Simulation summary

(2×1)-reconstructed Si(100) surface with each dimer atom capped by a single H, etch step (*O)2(*SiH)SiF + HF(g) → (*O)(*SiH)SiF2 + *OH (HF breaking the Si-O back bond; O inserted in two of its back bonds), supercell cross-section 1.18 nm²
functional: transition-state theory on RPBE//r2SCAN+rVV10
remark: r2SCAN+rVV10 missed its lab check on barriers
log10 of the reaction rate per free site in s⁻¹ from the gas phase at 1 Torr and 25 °C: -12.1
log10 of the reaction rate per free site in s⁻¹ from the gas phase at 1 Torr and 250 °C: -5.9
log10 of the reaction rate per free site in s⁻¹ from the gas phase at 1 Torr and 600 °C: -2.4